Relaxed structures from a DFT study of an ordered monolayer of the carboxylic acid C13H26O2 (R-COOH → RCOO* + H*, R = dodecyl, H* on a surface anion) on bare monoclinic ZrO2(001)

They can include metastable forms, forms that only their symmetry keeps from distorting, and reference structures, such as a clean host or a free molecule. Many lattices were held, and may come from another functional. Learned potentials proposed many of the starting structures, and made any amorphous part.

A slab (13 C, 26 H, 18 O and 8 Zr atoms), relaxed in rev-vdW-DF2 with the first 6 atoms held:
65
Lattice="5.1277 0 0 0 5.2321 0 0 0 48" pbc="T T F"
O 4.068 3.734 1
O 1.314 1.067 1.239
Zr 2.827 5.001 1.896
Zr 0.121 2.426 2.085
O 1.55 3.726 2.686
O 3.697 1.302 2.989
O 3.973 3.983 3.598
O 0.927 1.583 3.997
Zr 2.515 2.825 4.505
Zr 4.821 0.211 4.838
O 1.266 4.187 5.339
O 3.253 1.304 5.78
O 3.654 3.876 6.213
O 0.494 0.979 6.714
Zr 2.122 4.988 7.176
Zr 4.383 2.381 7.515
O 0.894 3.57 7.994
O 2.846 1.3 8.462
O 3.248 3.97 8.876
O 0.073 1.565 9.381
Zr 1.694 2.762 9.851
Zr 4.028 0.162 10.204
O 0.538 4.227 10.662
H 1.514 0.224 10.991
O 2.213 0.958 10.999
O 3.201 3.402 11.441
O 4.483 1.608 11.978
C 4.056 2.772 12.206
H 1.345 2.591 13.211
H 4.616 4.58 13.163
C 4.533 3.515 13.431
C 0.711 2.978 14.027
H 3.708 3.458 14.17
H 1.261 3.821 14.48
H 5.019 1.074 14.655
H 2.363 0.815 14.754
C 0.512 1.886 15.077
C 1.83 1.31 15.591
H 2.488 2.139 15.921
H 5.063 2.301 15.929
H 3.491 4.459 16.42
H 0.974 4.741 16.446
C 1.655 0.328 16.75
C 2.97 4.968 17.256
H 3.644 0.556 17.572
H 1.142 0.843 17.587
H 4.629 2.893 18.116
H 2.116 3.162 18.092
C 2.783 3.986 18.413
C 4.093 3.403 18.942
H 2.251 4.496 19.24
H 4.758 4.227 19.266
H 0.621 1.341 19.816
H 3.234 1.594 19.766
C 3.894 2.421 20.097
C 0.072 1.842 20.639
H 3.35 2.927 20.919
H 0.727 2.667 20.979
H 4.348 0.022 21.443
H 1.744 4.993 21.53
C 4.998 0.85 21.785
C 1.184 0.286 22.323
H 4.446 1.35 22.603
H 1.833 1.09 22.704
H 1.017 4.802 23.143

A slab (13 C, 26 H, 18 O and 8 Zr atoms), relaxed in rev-vdW-DF2 with the first 6 atoms held:
65
Lattice="5.1277 0 0 0 5.2321 0 0 0 48" pbc="T T F"
O 4.068 3.734 1
O 1.314 1.067 1.239
Zr 2.827 5.001 1.896
Zr 0.121 2.426 2.085
O 1.55 3.726 2.686
O 3.697 1.302 2.989
O 3.98 3.99 3.589
O 0.908 1.601 4.026
Zr 2.529 2.815 4.495
Zr 4.817 0.199 4.848
O 1.298 4.212 5.307
O 3.24 1.287 5.776
O 3.679 3.847 6.187
O 0.443 0.904 6.793
Zr 2.134 4.967 7.15
Zr 4.396 2.399 7.535
O 0.954 3.49 7.919
O 2.821 1.295 8.442
O 3.279 3.977 8.83
O 5.088 1.762 9.565
Zr 1.749 2.727 9.842
Zr 3.885 0.228 10.173
O 0.63 4.389 10.543
H 1.225 5.095 10.947
O 2.312 1.167 10.98
O 3.078 3.731 11.429
O 4.237 0.008 12.523
C 3.651 4.122 12.538
H 1.947 2.007 13.223
H 4.39 2.404 13.467
C 3.674 3.211 13.722
C 2.336 2.563 14.094
H 1.599 3.347 14.35
H 4.098 3.772 14.571
H 0.83 0.333 14.863
H 3.297 0.862 14.995
C 2.53 1.609 15.273
C 1.262 0.886 15.722
H 0.496 1.625 16.026
H 2.949 2.169 16.134
H 4.967 3.848 16.571
H 2.294 4.416 16.574
C 1.533 5.159 16.883
C 0.295 4.426 17.399
H 1.991 0.493 17.719
H 4.657 5.163 17.711
H 4.053 2.148 18.243
H 1.372 2.75 18.245
C 0.6 3.48 18.56
C 4.501 2.728 19.075
H 3.726 3.455 19.387
H 1.053 4.056 19.391
H 3.156 0.43 19.918
H 0.466 1.064 19.923
C 4.813 1.785 20.236
C 3.593 1.021 20.748
H 2.809 1.739 21.054
H 0.127 2.365 21.07
H 2.236 3.958 21.616
H 4.695 4.606 21.609
C 3.911 0.089 21.918
C 2.687 4.558 22.424
H 4.347 0.683 22.743
H 1.912 0.018 22.792
H 2.945 3.871 23.246

A slab (13 C, 26 H, 18 O and 8 Zr atoms), relaxed in rev-vdW-DF2 with the first 6 atoms held:
65
Lattice="5.1277 0 0 0 5.2321 0 0 0 48" pbc="T T F"
O 4.068 3.734 1
O 1.314 1.067 1.239
Zr 2.827 5.001 1.896
Zr 0.121 2.426 2.085
O 1.55 3.726 2.686
O 3.697 1.302 2.989
O 3.979 3.992 3.588
O 0.905 1.606 4.028
Zr 2.527 2.82 4.496
Zr 4.812 0.204 4.847
O 1.295 4.218 5.305
O 3.234 1.289 5.778
O 3.675 3.847 6.183
O 0.436 0.906 6.797
Zr 2.13 4.971 7.148
Zr 4.391 2.404 7.536
O 0.952 3.491 7.915
O 2.817 1.299 8.449
O 3.278 3.984 8.82
O 5.084 1.771 9.574
Zr 1.745 2.73 9.842
Zr 3.881 0.232 10.173
O 0.629 4.403 10.541
H 1.226 5.109 10.944
O 2.319 1.177 10.995
O 3.078 3.73 11.388
C 3.593 4.099 12.534
O 4.214 5.193 12.558
H 0.24 2.18 13.332
H 2.847 2.327 13.431
C 3.481 3.182 13.712
C 4.864 2.69 14.174
H 0.36 3.559 14.451
H 2.991 3.735 14.535
H 1.439 0.642 14.962
H 4.067 0.891 15.046
C 4.734 1.72 15.346
C 0.939 1.139 15.817
H 1.615 1.957 16.134
H 4.236 2.23 16.194
H 0.112 4.548 16.637
H 2.632 4.314 16.666
C 0.768 0.145 16.965
C 2.082 4.803 17.494
H 2.734 0.397 17.838
H 0.229 0.639 17.798
H 1.234 2.975 18.286
H 3.742 2.726 18.352
C 1.885 3.801 18.632
C 3.191 3.224 19.175
H 3.846 4.049 19.515
H 1.331 4.291 19.457
H 4.838 1.151 20.038
H 2.325 1.409 19.974
C 2.983 2.23 20.318
C 4.284 1.643 20.863
H 2.434 2.728 21.142
H 4.938 2.464 21.216
H 3.42 5.053 21.643
H 0.816 4.78 21.735
C 4.073 0.64 21.997
C 0.254 0.063 22.532
H 3.521 1.133 22.819
H 0.905 0.859 22.928
H 0.081 4.568 23.342

A slab (16 O and 8 Zr atoms), relaxed in rev-vdW-DF2 with the first 6 atoms held:
24
Lattice="5.1277 0 0 0 5.2321 0 0 0 48" pbc="T T F"
O 4.068 3.734 1
O 1.314 1.067 1.239
Zr 2.827 5.001 1.896
Zr 0.121 2.426 2.085
O 1.55 3.726 2.686
O 3.697 1.302 2.989
O 3.962 3.984 3.619
O 0.937 1.573 3.977
Zr 2.497 2.832 4.517
Zr 4.814 0.23 4.828
O 1.235 4.174 5.362
O 3.272 1.324 5.76
O 3.626 3.895 6.271
O 0.536 1.045 6.668
Zr 2.084 4.989 7.202
Zr 4.4 2.387 7.515
O 0.837 3.644 8.057
O 2.936 1.232 8.418
O 3.213 3.907 9.03
O 0.223 1.486 9.336
Zr 1.658 2.782 9.945
Zr 4.079 0.207 10.139
O 0.461 4.145 10.804
O 2.834 1.479 11.045

A slab (26 C, 52 H, 52 O and 24 Zr atoms), relaxed in rev-vdW-DF2 with the first 18 atoms held:
154
Lattice="-10.2553 5.2321 0 -5.1277 -5.2321 0 0 0 48" pbc="T T F"
O -11.315 -1.499 1
O -6.187 -1.498 1
O -11.315 3.734 1
O -14.069 1.067 1.239
O -8.942 1.067 1.239
O -3.814 1.067 1.239
Zr -12.556 -0.231 1.896
Zr -7.429 -0.231 1.896
Zr -2.301 -0.231 1.896
Zr -5.007 -2.806 2.085
Zr -10.134 2.426 2.085
Zr -5.007 2.426 2.085
O -8.705 -1.506 2.686
O -3.577 -1.506 2.686
O -8.705 3.726 2.686
O -6.558 -3.93 2.989
O -11.686 1.302 2.989
O -6.558 1.302 2.989
O -11.414 -1.242 3.587
O -6.28 -1.248 3.593
O -11.418 3.981 3.622
O -4.201 -3.657 3.993
O -9.323 1.578 3.984
O -4.198 1.583 3.993
Zr -7.739 -2.407 4.499
Zr -2.619 -2.414 4.525
Zr -7.74 2.822 4.495
Zr -5.439 -5.019 4.845
Zr -10.583 0.229 4.824
Zr -5.425 0.207 4.832
O -9.006 -1.043 5.331
O -3.853 -1.042 5.348
O -9.018 4.153 5.366
O -7 -3.928 5.778
O -12.142 1.288 5.762
O -6.991 1.3 5.761
O -11.734 -1.357 6.172
O -6.606 -1.361 6.19
O -1.475 -1.363 6.285
O -4.615 -4.222 6.696
O -9.749 1.045 6.7
O -4.615 0.993 6.711
Zr -13.255 -0.234 7.148
Zr -8.149 -0.238 7.13
Zr -3.011 -0.251 7.209
Zr -5.865 -2.844 7.505
Zr -5.851 2.403 7.489
Zr -10.919 2.426 7.606
O -9.415 -1.577 7.996
O -4.267 -1.628 7.991
O -9.391 3.701 8.12
O -12.514 1.303 8.442
O -7.423 1.306 8.418
O -7.397 -3.923 8.46
O -12.105 -1.279 8.78
O -7.049 -1.262 8.815
O -1.907 -1.237 9.031
O -5.016 -3.669 9.398
O -5.095 1.641 9.395
O -10.084 1.591 9.46
Zr -3.369 -2.545 9.845
Zr -8.663 -2.322 9.914
Zr -8.391 2.716 9.867
Zr -6.286 0.163 10.082
Zr -11.393 0.151 10.152
Zr -1.337 0.433 10.259
O -4.423 -0.874 10.696
O -9.795 -0.979 10.782
H -3.832 -0.066 10.943
O -10.005 3.965 10.919
O -2.987 1.232 10.992
O -7.546 1.297 11.04
O -12.574 1.534 11.053
O -6.948 -1.592 11.432
O -12.494 -1.282 11.375
H -6.753 3.343 11.832
C -10.767 3.629 11.922
O -5.726 -3.422 11.964
O -1.615 -0.977 12.027
C -6.106 -2.241 12.195
H -9.983 1.704 12.423
H -5.388 0.412 12.507
C -10.341 2.614 12.939
H -14.324 -0.038 13.183
C -5.551 -1.549 13.418
H -8.237 2.895 13.409
H -9.577 -2.755 13.497
H -4.493 -1.851 13.488
C -5.678 -0.028 13.479
H -11.238 2.347 13.513
H -6.723 0.279 13.652
C -9.21 3.14 13.862
C -9.267 4.64 14.137
H -6.05 -2.014 14.291
H -3.706 0.23 14.299
H -13.262 1.907 14.301
C -4.733 0.584 14.51
C -4.734 2.114 14.505
H -8.571 -0.613 14.626
H -12.291 -0.375 14.58
H -10.243 4.908 14.584
H -5.757 2.494 14.697
H -9.271 2.574 14.807
C -13.264 -0.113 15.044
H -7.881 -2.941 15.332
C -13.32 1.395 15.281
H -1.974 -1.293 15.398
C -8.896 -2.551 15.544
H -4.987 0.214 15.523
C -8.843 -1.025 15.618
H -4.055 -3.571 15.701
H -9.852 -0.628 15.846
H -11.233 1.656 15.805
H -7.424 1.416 15.877
H -13.299 -0.647 16.013
C -12.228 1.932 16.205
C -2.052 -1.785 16.388
H -6.848 -0.954 16.445
H -6.208 -4.434 16.528
H -9.162 -2.95 16.542
C -7.851 -0.548 16.68
H -3.056 -1.52 16.774
C -7.749 0.967 16.835
H -10.237 3.794 16.923
H -8.752 1.387 17.044
H -11.452 -1.896 17.127
H -12.301 1.435 17.192
C -11.244 4.022 17.323
C -1.126 0.3 17.517
H -5.223 -2.354 17.554
H -8.129 -0.993 17.655
H -5.786 0.951 17.752
H -2.134 0.524 17.92
C -6.785 1.389 17.946
H -14.442 0.651 18.052
C -6.653 2.905 18.091
H -7.652 3.34 18.293
H -11.302 3.517 18.306
C -5.194 -4.324 18.435
H -10.34 0.071 18.365
C -5.309 -2.805 18.561
H -6.322 -2.546 18.92
H -7.125 0.954 18.906
H -9.815 -2.33 18.993
H -3.241 -2.435 19.15
C -10.812 -1.893 19.192
C -10.696 -0.373 19.31
H -5.266 -4.785 19.439
C -4.261 -2.192 19.489
H -4.349 -1.094 19.531
H -11.674 0.082 19.54
H -9.995 -0.075 20.104
H -6.015 2.913 20.157
H -4.368 -2.577 20.517

A slab (48 O and 24 Zr atoms), relaxed in rev-vdW-DF2 with the first 18 atoms held:
72
Lattice="-10.2553 5.2321 0 -5.1277 -5.2321 0 0 0 48" pbc="T T F"
O -11.315 -1.499 1
O -6.187 -1.499 1
O -11.315 3.734 1
O -14.069 1.067 1.239
O -8.942 1.067 1.239
O -3.814 1.067 1.239
Zr -12.556 -0.231 1.896
Zr -7.429 -0.231 1.896
Zr -2.301 -0.231 1.896
Zr -5.007 -2.806 2.085
Zr -10.134 2.426 2.085
Zr -5.007 2.426 2.085
O -8.705 -1.506 2.686
O -3.577 -1.506 2.686
O -8.705 3.726 2.686
O -6.558 -3.93 2.989
O -11.686 1.302 2.989
O -6.558 1.302 2.989
O -11.421 -1.248 3.618
O -6.293 -1.248 3.618
O -11.422 3.985 3.619
O -4.191 -3.657 3.975
O -9.318 1.574 3.976
O -4.19 1.573 3.975
Zr -7.759 -2.399 4.516
Zr -2.632 -2.398 4.517
Zr -7.759 2.834 4.516
Zr -5.442 -5.001 4.827
Zr -10.569 0.231 4.827
Zr -5.442 0.23 4.827
O -9.021 -1.058 5.36
O -3.892 -1.056 5.362
O -9.02 4.178 5.36
O -6.983 -3.906 5.759
O -12.11 1.326 5.759
O -6.983 1.326 5.758
O -11.756 -1.334 6.268
O -6.628 -1.334 6.268
O -1.501 -1.334 6.268
O -4.59 -4.183 6.667
O -9.718 1.048 6.666
O -4.59 1.05 6.665
Zr -13.296 -0.238 7.2
Zr -8.168 -0.238 7.2
Zr -3.041 -0.237 7.201
Zr -5.852 -2.84 7.512
Zr -10.98 2.391 7.511
Zr -5.852 2.392 7.512
O -9.418 -1.582 8.054
O -4.292 -1.579 8.056
O -9.417 3.649 8.053
O -7.319 -3.991 8.414
O -12.448 1.241 8.415
O -7.319 1.24 8.414
O -12.173 -1.313 9.026
O -7.045 -1.314 9.028
O -1.917 -1.313 9.026
O -4.907 -3.734 9.337
O -10.035 1.497 9.336
O -4.906 1.497 9.335
Zr -8.6 -2.436 9.944
Zr -3.471 -2.436 9.944
Zr -8.6 2.795 9.943
Zr -11.309 0.219 10.136
Zr -6.18 0.219 10.136
Zr -1.053 0.22 10.137
O -9.798 -1.075 10.803
O -4.668 -1.074 10.802
O -9.797 4.158 10.801
O -7.427 -3.741 11.042
O -12.552 1.492 11.043
O -7.425 1.491 11.041

A slab (26 C, 52 H, 52 O and 24 Zr atoms), relaxed in rev-vdW-DF2 with the first 18 atoms held:
154
Lattice="-10.2553 5.2321 0 -5.1277 -5.2321 0 0 0 48" pbc="T T F"
O -11.315 -1.499 1
O -6.187 -1.498 1
O -11.315 3.734 1
O -14.069 1.067 1.239
O -8.942 1.067 1.239
O -3.814 1.067 1.239
Zr -12.556 -0.231 1.896
Zr -7.429 -0.231 1.896
Zr -2.301 -0.231 1.896
Zr -5.007 -2.806 2.085
Zr -10.134 2.426 2.085
Zr -5.007 2.426 2.085
O -8.705 -1.506 2.686
O -3.577 -1.506 2.686
O -8.705 3.726 2.686
O -6.558 -3.93 2.989
O -11.686 1.302 2.989
O -6.558 1.302 2.989
O -11.412 -1.26 3.609
O -6.292 -1.243 3.61
O -11.419 3.987 3.583
O -4.189 -3.658 3.953
O -9.303 1.549 3.979
O -4.187 1.554 3.986
Zr -7.738 -2.429 4.512
Zr -2.622 -2.404 4.489
Zr -7.744 2.82 4.52
Zr -5.442 -4.998 4.818
Zr -10.545 0.199 4.826
Zr -5.445 0.217 4.854
O -9.017 4.176 5.335
O -9.042 -1.149 5.421
O -3.908 -1.081 5.395
O -12.088 1.303 5.707
O -7.005 -3.934 5.787
O -7.007 1.285 5.787
O -11.759 -1.371 6.244
O -6.605 -1.36 6.215
O -1.489 -1.341 6.157
O -4.575 -4.134 6.603
O -9.717 1.001 6.675
O -4.605 1.058 6.729
Zr -13.258 -0.172 7.13
Zr -8.161 -0.308 7.181
Zr -3.017 -0.259 7.181
Zr -10.927 2.451 7.444
Zr -5.843 -2.82 7.57
Zr -5.902 2.37 7.582
O -9.391 3.744 8.004
O -4.266 -1.545 8.184
O -9.631 -1.398 8.249
O -12.483 1.37 8.298
O -7.488 1.274 8.413
O -7.422 -3.967 8.47
O -7.033 -1.371 8.83
O -1.768 -1.329 8.758
O -12.13 -1.265 8.965
O -4.879 -3.782 9.233
O -10.096 1.682 9.373
O -5.114 1.499 9.458
Zr -3.223 -2.653 9.745
Zr -8.671 3.06 9.926
Zr -8.517 -2.637 9.979
Zr -10.685 -0.123 9.962
Zr -1.089 0.154 10.129
Zr -6.745 0.347 10.173
O -8.771 -0.633 10.578
O -12.314 1.099 10.855
O -9.795 4.342 10.9
O -7.205 -3.601 11.088
O -2.63 -1.062 11.071
O -7.627 1.825 11.115
O -5.672 -0.883 11.5
O -4.49 -2.784 11.6
H -12.651 0.779 11.714
H -3.139 -0.698 11.815
O -9.737 -2.795 11.924
O -11.161 -1.043 11.851
C -5.308 -1.968 12.106
C -10.644 -2.076 12.435
H -3.12 -3.037 13.519
C -5.726 -2.146 13.533
H -5.958 -3.207 13.71
H -6.627 -1.543 13.721
C -6.007 2.849 13.83
H -6.234 1.77 13.89
H -6.944 3.404 13.99
H -4.15 -0.729 14.053
H -8.536 -3.371 14.238
C -4.548 -1.691 14.432
H -11.047 1.647 14.361
C -3.423 -2.722 14.533
H -9.574 -1.067 14.596
H -1.802 -1.311 14.756
C -10.082 -2.002 14.898
H -3.812 -3.63 15.034
C -9.046 -3.092 15.179
C -2.192 -2.209 15.274
H -4.943 -1.469 15.439
H -8.638 1.077 15.371
C -11.339 1.977 15.378
H -4.448 1.231 15.527
H -9.668 3.338 15.59
H -6.543 -4.16 15.667
H -10.613 -1.765 15.838
H -7.46 -1.79 15.867
H -11.737 1.078 15.89
C -10.108 2.478 16.132
C -8.015 -2.676 16.23
H -2.476 -1.874 16.292
C -9.041 1.406 16.349
C -7.024 -3.784 16.591
H -6.422 0.408 16.628
H -9.516 0.513 16.8
H -7.377 2.724 16.786
H -14.772 0.415 16.887
H -2.446 0.584 17.012
H -8.538 -2.339 17.148
H -10.427 2.87 17.118
H -5.429 -2.445 17.168
C -7.897 1.865 17.252
C -5.937 -3.341 17.571
C -6.89 0.761 17.569
H -12.542 -0.098 17.843
C -4.887 -4.417 17.851
H -4.334 -0.274 17.942
H -7.429 -0.113 17.984
H -5.257 2.063 18.141
H -3.262 -3.026 18.165
H -8.321 2.252 18.199
H -0.232 -0.042 18.371
H -6.4 -3.015 18.522
C -5.801 1.19 18.551
H -10.227 -0.637 18.727
C -13.949 1.318 18.667
C -12.856 0.263 18.842
C -4.802 0.08 18.88
H -11.206 1.643 19.089
H -5.347 -0.789 19.292
H -13.278 -0.62 19.362
H -3.172 1.399 19.481
H -6.275 1.543 19.488
C -11.625 0.756 19.604
H -4.04 -3.566 19.66
C -10.537 -0.312 19.738
C -3.72 0.522 19.864
H -2.985 -0.278 20.051
H -8.861 1.049 20.057
H -10.967 -1.208 20.223
C -9.315 0.16 20.524
H -8.54 -0.623 20.578
H -11.928 1.101 20.611
H -4.16 0.807 20.833
H -9.588 0.432 21.556

A slab (26 C, 52 H, 52 O and 24 Zr atoms), relaxed in rev-vdW-DF2 with the first 18 atoms held:
154
Lattice="-10.2553 5.2321 0 -5.1277 -5.2321 0 0 0 48" pbc="T T F"
O -11.315 -1.499 1
O -6.187 -1.498 1
O -11.315 3.734 1
O -14.069 1.067 1.239
O -8.942 1.067 1.239
O -3.814 1.067 1.239
Zr -12.556 -0.231 1.896
Zr -7.429 -0.231 1.896
Zr -2.301 -0.231 1.896
Zr -5.007 -2.806 2.085
Zr -10.134 2.426 2.085
Zr -5.007 2.426 2.085
O -8.705 -1.506 2.686
O -3.577 -1.506 2.686
O -8.705 3.726 2.686
O -6.558 -3.93 2.989
O -11.686 1.302 2.989
O -6.558 1.302 2.989
O -6.281 -1.259 3.596
O -11.419 -1.249 3.585
O -11.427 3.987 3.631
O -4.188 -3.678 3.983
O -4.167 1.545 3.963
O -9.315 1.569 3.96
Zr -7.745 -2.409 4.505
Zr -2.626 -2.418 4.532
Zr -7.747 2.82 4.494
Zr -10.58 0.231 4.812
Zr -5.411 0.201 4.822
Zr -5.436 -5.015 4.854
O -9.026 -1.062 5.34
O -3.909 -1.131 5.439
O -9.049 4.127 5.411
O -6.957 1.299 5.714
O -6.983 -3.929 5.778
O -12.129 1.302 5.763
O -6.623 -1.357 6.201
O -11.751 -1.341 6.162
O -1.492 -1.342 6.281
O -4.558 1.049 6.638
O -9.721 1.086 6.628
O -4.574 -4.164 6.707
Zr -8.148 -0.215 7.136
Zr -13.266 -0.263 7.178
Zr -3.02 -0.233 7.219
Zr -5.862 -2.82 7.522
Zr -5.825 2.419 7.459
Zr -10.929 2.416 7.565
O -9.421 -1.52 8.031
O -4.478 -1.341 8.229
O -9.411 3.712 8.216
O -7.43 1.375 8.292
O -7.381 -3.911 8.421
O -12.501 1.276 8.424
O -12.055 -1.33 8.767
O -7.043 -1.269 8.833
O -1.934 -1.257 8.97
O -10.05 1.488 9.303
O -5.018 1.584 9.311
O -5.018 -3.684 9.406
Zr -8.369 2.561 9.777
Zr -3.309 -2.607 9.891
Zr -8.644 -2.284 9.924
Zr -5.695 -0.195 9.969
Zr -11.356 0.107 10.134
Zr -1.383 0.439 10.254
O -4.231 -1.157 10.898
O -9.818 -0.993 10.85
O -7.243 1.039 10.876
O -2.958 1.295 10.962
O -12.845 -1.144 11.12
O -12.438 1.541 11.1
O -6.846 -1.61 11.442
O -10.823 4.135 11.462
H -7.715 0.676 11.651
O -9.544 2.326 11.739
H -13.285 -0.872 11.942
O -5.748 -3.507 12.032
C -10.462 3.1 12.14
C -6.08 -2.309 12.243
H -5.286 0.298 12.582
C -5.566 -1.64 13.499
C -5.637 -0.116 13.542
C -11.039 2.874 13.511
H -9.523 -2.879 13.577
H -4.525 -1.98 13.618
H -11.27 1.802 13.605
H -11.974 3.45 13.611
H -14.56 -0.042 13.667
H -6.68 0.226 13.679
H -6.127 -2.084 14.346
H -9.066 2.763 14.403
H -3.708 0.113 14.467
C -4.74 0.489 14.619
C -4.716 2.017 14.583
C -10.017 3.296 14.587
C -9.783 4.805 14.645
H -8.549 -0.723 14.68
H -5.742 2.413 14.725
H -0.498 0.081 14.812
H -13.482 1.919 14.883
H -7.894 -3.033 15.487
H -12.929 -0.45 15.526
C -8.916 -2.631 15.644
H -5.05 0.139 15.623
H -10.382 2.946 15.568
C -8.855 -1.104 15.674
C -13.924 -0.01 15.737
H -9.869 -0.696 15.857
H -7.464 1.352 15.913
C -13.804 1.507 15.858
H -4.554 -3.3 16.047
H -2.292 -1.293 16.06
H -9.225 -2.998 16.643
H -6.887 -1.012 16.558
H -14.245 -0.434 16.708
H -11.831 1.602 16.75
C -7.896 -0.599 16.752
C -7.798 0.919 16.876
C -12.849 1.991 16.949
C -2.559 -1.717 17.048
H -6.446 -4.48 17.143
H -8.804 1.342 17.067
H -11.531 -1.926 17.168
H -3.58 -1.345 17.262
H -8.203 -1.02 17.729
H -5.844 0.916 17.804
H -13.149 1.562 17.924
H -10.829 3.7 17.9
C -6.845 1.354 17.991
C -1.6 -1.165 18.102
C -1.599 0.363 18.142
C -6.714 2.869 18.137
H -5.492 -2.394 18.168
H -2.632 0.72 18.323
H -10.415 0.04 18.412
H -7.708 3.304 18.36
H -4.766 -4.644 19.034
H -9.857 -2.373 18.991
H -7.189 0.921 18.951
H -1.874 -1.561 19.098
C -5.796 -4.269 19.195
C -5.787 -2.739 19.177
C -10.849 -1.94 19.221
H -6.817 -2.37 19.331
C -10.728 -0.423 19.363
H -11.696 0.025 19.643
H -3.824 -2.482 20.094
H -9.992 -0.142 20.132
H -6.096 -4.625 20.199
C -4.859 -2.123 20.222
H -4.843 -1.024 20.152
H -6.028 2.851 20.187
H -5.177 -2.391 21.243

A slab (26 C, 52 H, 52 O and 24 Zr atoms), relaxed in rev-vdW-DF2 with the first 18 atoms held:
154
Lattice="-10.2553 5.2321 0 -5.1277 -5.2321 0 0 0 48" pbc="T T F"
O -11.315 -1.499 1
O -6.187 -1.498 1
O -11.315 3.734 1
O -14.069 1.067 1.239
O -8.942 1.067 1.239
O -3.814 1.067 1.239
Zr -12.556 -0.231 1.896
Zr -7.429 -0.231 1.896
Zr -2.301 -0.231 1.896
Zr -5.007 -2.806 2.085
Zr -10.134 2.426 2.085
Zr -5.007 2.426 2.085
O -8.705 -1.506 2.686
O -3.577 -1.506 2.686
O -8.705 3.726 2.686
O -6.558 -3.93 2.989
O -11.686 1.302 2.989
O -6.558 1.302 2.989
O -11.401 -1.253 3.593
O -6.286 -1.245 3.612
O -11.414 3.995 3.593
O -4.218 -3.626 4.007
O -9.327 1.582 4.007
O -4.202 1.578 3.996
Zr -7.736 -2.424 4.512
Zr -2.621 -2.397 4.495
Zr -7.729 2.82 4.502
Zr -5.455 -5.003 4.836
Zr -10.557 0.2 4.837
Zr -5.432 0.21 4.845
O -8.968 4.234 5.283
O -8.994 -1.078 5.363
O -3.867 -1.046 5.352
O -7.017 -3.936 5.769
O -12.133 1.302 5.758
O -6.997 1.289 5.774
O -11.723 -1.374 6.203
O -1.477 -1.354 6.188
O -6.589 -1.375 6.253
O -9.78 0.958 6.721
O -4.612 0.991 6.733
O -4.664 -4.257 6.76
Zr -13.279 -0.25 7.124
Zr -8.135 -0.265 7.179
Zr -2.993 -0.247 7.193
Zr -11.025 2.391 7.464
Zr -5.833 2.386 7.538
Zr -5.831 -2.807 7.597
O -9.369 3.54 7.854
O -4.169 -1.688 8.028
O -9.432 -1.548 8.092
O -12.564 1.293 8.418
O -7.413 1.282 8.424
O -7.35 -3.964 8.454
O -12.155 -1.307 8.843
O -1.809 -1.297 8.887
O -7.026 -1.244 8.938
O -10.197 1.614 9.4
O -5.041 1.607 9.428
O -5.045 -3.53 9.614
Zr -8.556 2.717 9.713
Zr -3.265 -2.574 9.911
Zr -8.627 -2.36 10.008
Zr -11.313 0.108 10.069
Zr -6.317 0.277 10.24
Zr -1.256 0.28 10.203
O -4.464 -0.941 10.65
O -9.5 4.359 10.581
O -9.989 -1.117 10.864
H -14.044 -0.175 10.997
O -12.757 1.055 11.048
O -2.758 1.276 11.012
O -7.563 1.646 11.023
H -3.916 -0.301 11.173
O -1.949 -1.501 11.493
O -7.348 -1.303 11.521
C -1.243 -1.102 12.524
O -0.794 0.077 12.492
C -6.677 -1.027 12.606
O -5.97 0.018 12.579
H -9.201 2.687 12.74
H -4.796 -2.86 13.148
H -11.599 2.206 13.445
H -7.301 -2.859 13.494
C -11.125 3.182 13.624
C -9.587 3.077 13.697
C -6.678 -1.99 13.757
H -9.174 4.096 13.806
H -7.154 1.875 13.859
C -5.229 -2.408 14.059
H -4.639 -1.498 14.27
H -13.461 1.091 14.441
H -7.12 -1.489 14.638
H -11.511 3.59 14.576
H -9.43 1.15 14.677
C -9.064 2.185 14.819
C -7.533 2.187 14.848
H -5.099 0.887 14.865
H -5.646 -4.318 14.997
H -7.174 3.223 15.003
C -5.072 -3.399 15.211
C -13.845 1.51 15.393
H -3.047 -2.769 15.541
H -11.564 0.048 15.659
H -7.363 0.26 15.81
H -9.465 2.524 15.795
H -3 -0.247 15.894
C -5.414 1.195 15.88
C -6.941 1.278 15.924
H -4.984 2.202 16.044
H -5.488 -2.971 16.144
H -13.939 -0.424 16.383
C -13.469 0.567 16.534
C -11.95 0.419 16.629
H -9.561 -0.915 16.774
H -5.303 -0.776 16.759
H -11.504 1.425 16.759
C -3.33 0.09 16.898
C -4.852 0.223 16.916
H -7.266 1.617 16.928
H -2.868 1.085 17.048
H -11.174 3.843 17.055
H -13.867 0.953 17.492
H -11.873 -1.506 17.62
C -11.445 -0.494 17.744
H -7.516 -1.94 17.799
H -3.265 -1.876 17.801
C -9.919 -0.585 17.769
H -9.493 0.425 17.92
H -5.174 0.537 17.928
C -1.297 -1.006 18.024
C -2.817 -0.877 17.966
H -0.846 -0.004 18.147
H -9.136 2.816 18.279
H -9.809 -2.536 18.695
H -11.81 -0.126 18.723
H -5.408 -3.012 18.793
C -7.844 -1.638 18.814
C -9.369 -1.53 18.836
H -7.401 -0.639 18.987
H -3.188 -0.546 18.955
H -11.521 2.309 19.026
C -9.551 3.196 19.227
C -11.073 3.313 19.154
H -9.088 4.179 19.416
H -7.727 -3.626 19.649
C -5.761 -2.726 19.798
C -7.285 -2.629 19.835
H -9.699 -1.19 19.836
H -5.295 -1.758 20.043
H -9.231 2.513 20.03
H -11.462 3.698 20.115
H -5.38 -3.474 20.512
H -7.615 -2.335 20.848
